{"compound": "H-Si(110) surface with each top Si atom singly terminated", "system": "etch step (*Si)(*SiH)2SiH + H2O(g) + H2O(g) → (*Si)(*SiH)SiH(OH) + *SiH2 + H2O(g) (H2O breaking the Si-Si chain bond, with a second H2O as the proton's relay), 1.25 nm² slab model", "method": "transition-state theory on HSE06-D3(BJ)//r²SCAN+rVV10", "remark": "r2SCAN+rVV10 missed its lab check on barriers; a lower path may exist", "log10 of the rate constant of crossing the barrier in s⁻¹ (from the adsorbed state, 25 °C)": -21.9, "log10 of the rate constant of crossing the barrier in s⁻¹ (from the adsorbed state, 250 °C)": -8.8, "log10 of the rate constant of crossing the barrier in s⁻¹ (from the adsorbed state, 600 °C)": -1.9}
{"compound": "Si0.5Ge0.5(100)-(2×1), with one H on each dimer atom", "system": "etch step (*Ge)(*GeH)(*Si)SiF + HF(g) + H2O(g) → (*Ge)(*GeH)SiF2 + *SiH + H2O(g) (HF breaking the Si-Si back bond, with H2O as the proton's relay), at the Si that starts bonded to F at 1.61, Si at 2.36, Ge at 2.40 and Ge at 2.46 Å, whose 2.36 Å bond breaks, 1.22 nm² cell", "method": "transition-state theory on rev-vdW-DF2//r²SCAN+rVV10", "remark": "r2SCAN+rVV10 missed its lab check on barriers; one random arrangement of the alloy", "log10 of the rate constant of crossing the barrier in s⁻¹ (from the adsorbed state, 25 °C)": -7.4, "log10 of the rate constant of crossing the barrier in s⁻¹ (from the adsorbed state, 250 °C)": 0.5, "log10 of the rate constant of crossing the barrier in s⁻¹ (from the adsorbed state, 600 °C)": 4.6}
{"compound": "SiO2(101) surface (α-cristobalite) bearing 4.9 OH/nm² as single silanols", "system": "reaction O-InMe2* + O3 → O-InMe(OOOMe)* (oxidant's insertion; following O-H* + InMe3 → O-InMe2* + CH4; the grafted In is bonded to one O and one OH of the surface), lateral cell area of 1.63 nm²", "method": "transition-state theory on RPBE//r²SCAN+rVV10", "remark": "not checked against measurements; one determinant describes ozone poorly; the surface has already gained unpaired spins", "log10 of the rate constant of crossing the barrier in s⁻¹ (from the adsorbed state, 100 °C)": 11.1}